[DFT-r2SCAN] Ru4NiPdAl4 [Amm2] (remark: doubtful: the cell and its end members may not have kept one structure): ΔH_mix relative to Ru2NiAl2 (I4mm) and Ru2PdAl2 (I4mm) = 20.98 meV atom⁻¹